DFT results

hybrid DFT (HSE06) gives TaPd5 (Cmmm) (biaxially strained by +2.4% in the (010) plane) a calculated energy gap of 0.00 eV.
PET-OMat-S+D3(BJ) (machine-learned potential) gives ordered AgGa0.5Al0.5S2 (I-4) a V/N of 21.0 Å³/atom.
DFT-PBEsol gives Ta6O (C2/m) (at 10 GPa) a V/N of 15.4 Å³/atom.
hybrid DFT (HSE06) gives TiSn (P63/mmc) an E_form of -0.15 eV per atom.
DFT-PBEsol predicts that ordered K0.5Na0.5CuTe0.5Se0.5 (C2/m) (remark: doubtful: the gap is so narrow that the bands may be inverted) has an electron effective mass m* of 0.07 m0.
DFT-PBEsol predicts that ordered Ti2.5Hf0.5Sb (P-4m2) has an E_form of -0.40 eV per atom.
DFT (r2SCAN) gives B8As7P (P3m1) a V/N of 13.4 Å³/atom.
BEEF-vdW gives AuAsS2 (Pm) (remark: without LO-TO splitting) a highest phonon wavenumber at q = 0 (without LO–TO splitting) of 408 cm^-1.